Ca2HfMnBi4 (P-4m2) | RPBE | formation energy per atom -0.34 eV/atom
Al8Zn4Y (I4/mmm) | PBE | formation energy per atom -0.09 eV/atom
ordered Ge0.9Si0.1 (R3m) | PW91 (remark: doubtful: it includes the strain energy of another functional's geometry) | formation energy per atom 0.05 eV/atom
Ru3CN2 (Amm2) | LAK (remark: doubtful: it includes the strain energy of another functional's geometry) | formation energy per atom 0.61 eV/atom